DFT results

When δ′-LiAl3 (space group Pm-3m) is calculated with AM05, the elastic modulus C33 is 139 GPa, the elastic modulus C44 is 44.6 GPa and the elastic modulus C66 is 44.6 GPa.